First-principles data

Compound, System, Theory, Remark, Result
gas-phase reaction CoCp(C2Me2)(CO) → CoCp(CO) + butyne, "C2Me2: 2-butyne, butyne: 2-butyne", PBE0-D3(BJ), this method missed its lab check, bond-breaking enthalpy at 298 K 79.6 kJ mol⁻¹; ΔS_rxn at 298 K and 1 bar 188 J/(mol K)
aqueous cleavage of the Ge-Si bond of Ge(OSiH3)3-SiH3 (a cluster model of SiGe under its native oxide) by F⁻, "3 added explicit waters, c(etchant) = 1 mol/L, along the associative path", r2SCAN-D4/SMD//B3LYP-D4, "this method missed its lab check; no saddle was found, so a constrained structure stands in for it; in ωB97M-V/SMD it lies below a neighboring minimum, so is no barrier from that side", "ΔG‡(TS1) vs. separated reactants (Ge–F formation, 25 °C) 26.6 kJ mol⁻¹"
gas-phase dissociative electron attachment e⁻ + BMe(NMe2) → BMe + NMe2⁻, -, r2SCAN-D4//ωB97X-D3(BJ), not checked against measurements, reaction threshold energy from thermochemistry at 0 K 3.93 eV
CH3CH(CH3)CH2C(CH3)CH3 adsorbate on Ru(10-15), -, rev-vdW-DF2, this method missed its lab check, E_form using CH4 gas and H2 gas as references 3.13 eV